{"formula": "H interstitial near the o-HfO2(100)/a-SiO2 interface", "case": "2.8 Å from interface 2 in a-SiO2, bonded to 1 O for q = +1 and to 1 Hf + 1 Si for q = -1", "xc": "TASK", "remark": "one site in one model; a metastable level in HSE06; its depth differs with its charge; the same calculation in HSE06 missed its lab check", "transition level above valence band of orthorhombic HfO2 (+1/0) [eV]": 5.44, "transition level above valence band of orthorhombic HfO2 (0/-1) [eV]": 2.08}